Hf8CuRuRh2 in No. 139 | GGA-PBEsol | V/N: 18.1 Å3/atom
Pb3Zn2Se5 in No. 160 | HISS+SOC | computed minimum direct band gap: 1.246 eV